monoclinic As2Se3, Ni on the As site, on the 4e site with 3 Se neighbours at a mean 2.42 Å | HSE06 hybrid DFT (remark: this method missed its lab check on levels) | zero-phonon transition energy for electron capture by the q = 0 defect: 1.51 eV | Franck–Condon relaxation energy on electron trapping by the 0 charge state: 0.27 eV | mean phonon energy Eph for capture of an electron by the 0 charge state: 19 meV | lower limit of the Huang-Rhys parameter for electron capture at q = 0: 14.2 | configuration-coordinate crossing-point barrier for electron capture by the 0 charge state: 1.39 eV | vertical emission energy for radiative electron capture by the 0 state: 1.23 eV
Si2CN4 [Aea2], Gd on C's site | r²SCAN with HSE06 band edges (remark: this method missed its lab check on levels) | zero-phonon transition energy for electron capture by the q = 0 defect: 3.00 eV | Franck–Condon relaxation energy on electron trapping by the 0 charge state: 1.37 eV | photoluminescence linewidth at room temperature for recombination of a conduction-band electron with the defect in charge state 0: 0.74 eV
HfSiO4 [I41/amd, #141], Pt on the Hf site | DD-RSH-CAM | no-phonon line energy for hole trapping by the defect in charge state -2: 4.99 eV | reorganisation energy λ for hole capture by a centre of charge -2: 1.33 eV | average phonon energy ⟨ħω⟩ for hole trapping at a defect of charge -2: 62 meV | classical activation energy for non-radiative capture of a hole by the defect with charge -2: 2.52 eV | PL peak position for radiative hole capture by the -2 charge state: 3.66 eV | emission linewidth at room temperature for hole capture by the -2 charge state: 0.74 eV
zincblende BN, Ce on the B site | HSE06 hybrid DFT (remark: not converged with the cell's size; not checked against measurements) | no-phonon line energy for hole trapping by the defect in charge state 0: 3.62 eV | reorganisation energy λ for hole capture by a centre of charge 0: 0.44 eV | average phonon energy ⟨ħω⟩ for hole trapping at a defect of charge 0: 137 meV | lower limit of the Huang-Rhys parameter for hole capture at q = 0: 3.2 | classical activation energy for non-radiative capture of a hole by the defect with charge 0: 5.70 eV | PL peak position for radiative hole capture by the 0 charge state: 3.18 eV
α-GeSe [Pnma], Nb on Ge's site | r²SCAN+rVV10 with HSE06 band edges | zero-phonon transition energy for electron capture by the q = +1 defect: 0.90 eV | Franck–Condon relaxation energy on electron trapping by the +1 charge state: 0.57 eV | mean phonon energy Eph for capture of an electron by the +1 charge state: 10 meV | lower limit of the Huang-Rhys parameter for electron capture at q = +1: 56.1 | configuration-coordinate crossing-point barrier for electron capture by the +1 charge state: 0.05 eV
luzonite Ga3AlAs4 [P-43m, #215], interstitial Ti, an ordered alloy | r²SCAN with HSE06 band edges (remark: a lower state may be missing) | zero-phonon transition energy for electron capture by the q = +2 defect: 1.18 eV | Franck–Condon relaxation energy on electron trapping by the +2 charge state: 0.10 eV | photoluminescence linewidth at room temperature for recombination of a conduction-band electron with the defect in charge state +2: 0.17 eV
antimonselite (Sb2Se3), interstitial C | r²SCAN+rVV10 with HSE06 band edges (remark: a lower state may be missing) | zero-phonon transition energy for electron capture by the q = +4 defect: 0.80 eV | Franck–Condon relaxation energy on electron trapping by the +4 charge state: 0.24 eV | mean phonon energy Eph for capture of an electron by the +4 charge state: 22 meV | lower limit of the Huang-Rhys parameter for electron capture at q = +4: 10.9 | configuration-coordinate crossing-point barrier for electron capture by the +4 charge state: 0.32 eV | photoluminescence linewidth at room temperature for recombination of a conduction-band electron with the defect in charge state +4: 0.27 eV
Ga7AlAs8 [F-43m], P on Ga's site, an ordered alloy, on the 4a site with 4 As neighbours at a mean 2.46 Å | r²SCAN with HSE06 band edges | zero-phonon transition energy for electron capture by the q = +2 defect: 0.89 eV | Franck–Condon relaxation energy on electron trapping by the +2 charge state: 0.19 eV | mean phonon energy Eph for capture of an electron by the +2 charge state: 22 meV | lower limit of the Huang-Rhys parameter for electron capture at q = +2: 8.5 | configuration-coordinate crossing-point barrier for electron capture by the +2 charge state: 0.64 eV | photoluminescence linewidth at room temperature for recombination of a conduction-band electron with the defect in charge state +2: 0.24 eV
HfZrO4 [P21, #4], Ba on the Hf site, an ordered alloy | r²SCAN with HSE06 band edges + a polaron self-interaction correction (remark: a charge may not be stable) | zero-phonon transition energy for electron capture by the q = -1 defect: 4.14 eV | Franck–Condon relaxation energy on electron trapping by the -1 charge state: 1.27 eV | mean phonon energy Eph for capture of an electron by the -1 charge state: 68 meV | lower limit of the Huang-Rhys parameter for electron capture at q = -1: 18.6 | configuration-coordinate crossing-point barrier for electron capture by the -1 charge state: 1.64 eV | photoluminescence linewidth at room temperature for recombination of a conduction-band electron with the defect in charge state -1: 0.74 eV
InAl3P4 [P-43m], C on Al's site, an ordered alloy | DD-RSH-CAM (remark: this method missed its lab check on levels) | no-phonon line energy for hole trapping by the defect in charge state 0: 1.66 eV | reorganisation energy λ for hole capture by a centre of charge 0: 0.94 eV | average phonon energy ⟨ħω⟩ for hole trapping at a defect of charge 0: 19 meV | lower limit of the Huang-Rhys parameter for hole capture at q = 0: 50.6 | classical activation energy for non-radiative capture of a hole by the defect with charge 0: 0.14 eV | PL peak position for radiative hole capture by the 0 charge state: 0.72 eV
Zn4SeS3 [P-43m, #215], Sb on the Zn site, an ordered alloy | DD-RSH-CAM | no-phonon line energy for hole trapping by the defect in charge state 0: 2.54 eV | reorganisation energy λ for hole capture by a centre of charge 0: 0.61 eV | average phonon energy ⟨ħω⟩ for hole trapping at a defect of charge 0: 22 meV | lower limit of the Huang-Rhys parameter for hole capture at q = 0: 27.7 | classical activation energy for non-radiative capture of a hole by the defect with charge 0: 1.53 eV | PL peak position for radiative hole capture by the 0 charge state: 1.93 eV
ZrO2 [P42/nmc, #137], Fe on the Zr site | r²SCAN with HSE06 band edges (remark: this method missed its lab check on levels) | no-phonon line energy for hole trapping by the defect in charge state -2: 3.83 eV | reorganisation energy λ for hole capture by a centre of charge -2: 0.91 eV | average phonon energy ⟨ħω⟩ for hole trapping at a defect of charge -2: 62 meV | lower limit of the Huang-Rhys parameter for hole capture at q = -2: 14.5 | classical activation energy for non-radiative capture of a hole by the defect with charge -2: 2.35 eV | emission linewidth at room temperature for hole capture by the -2 charge state: 0.61 eV
cubic La2O3, N on the O site | r²SCAN with HSE06 band edges (remark: this method missed its lab check on levels) | zero-phonon transition energy for electron capture by the q = 0 defect: 2.73 eV | Franck–Condon relaxation energy on electron trapping by the 0 charge state: 0.91 eV | mean phonon energy Eph for capture of an electron by the 0 charge state: 45 meV | lower limit of the Huang-Rhys parameter for electron capture at q = 0: 20.2 | configuration-coordinate crossing-point barrier for electron capture by the 0 charge state: 0.91 eV | photoluminescence linewidth at room temperature for recombination of a conduction-band electron with the defect in charge state 0: 0.57 eV
Al2SbAs [P-4m2, #115], Ta on the Al site, an ordered alloy | DD-RSH-CAM | zero-phonon transition energy for electron capture by the q = +1 defect: 0.86 eV | Franck–Condon relaxation energy on electron trapping by the +1 charge state: 0.12 eV | mean phonon energy Eph for capture of an electron by the +1 charge state: 32 meV | lower limit of the Huang-Rhys parameter for electron capture at q = +1: 3.8 | configuration-coordinate crossing-point barrier for electron capture by the +1 charge state: 1.12 eV | vertical emission energy for radiative electron capture by the +1 state: 0.74 eV
Ge4SeS3 [P-1, #2], Hf on the Ge site, an ordered alloy, on the 2i site with 3 S neighbours at a mean 2.44 Å | DD-RSH-CAM (remark: a less sure level) | no-phonon line energy for hole trapping by the defect in charge state +1: 0.85 eV | reorganisation energy λ for hole capture by a centre of charge +1: 0.19 eV | average phonon energy ⟨ħω⟩ for hole trapping at a defect of charge +1: 28 meV | lower limit of the Huang-Rhys parameter for hole capture at q = +1: 7.0 | classical activation energy for non-radiative capture of a hole by the defect with charge +1: 0.57 eV | PL peak position for radiative hole capture by the +1 charge state: 0.66 eV
wurtzite BeO [P63mc], interstitial Ag | HSE06 hybrid DFT (remark: a lower state may be missing; the guest may have taken a host atom's site; the carriers may be the host's own; this method missed its lab check on levels) | no-phonon line energy for hole trapping by the defect in charge state 0: 6.50 eV | reorganisation energy λ for hole capture by a centre of charge 0: 1.24 eV | PL peak position for radiative hole capture by the 0 charge state: 5.26 eV | emission linewidth at room temperature for hole capture by the 0 charge state: 0.85 eV